Simulation summary

Formula & Space group & Functional & Result \\
\hline
SrSc(PO4)2 & C2/m & r2SCAN & n-type DOS effective mass 1.8 mₑ; conduction band effective density of states N$_c$ at 300 K 6e+19 cm⁻³; energy of the next same-spin conduction band above the lowest conduction band 4.31 eV; separation between E$_c$↑ and E$_c$↓ 4.05 eV; hole effective mass 2.2 mₑ; m$_h$* (DOS) 2.7 mₑ \\
CsDyZnTe3 & Cmcm & r2SCAN+rVV10 & absolute value of eQV_zz/h at the zinc nucleus 7.94 MHz; Zn NQR frequency ν$_{NQR}$ (highest line) 2.26 MHz \\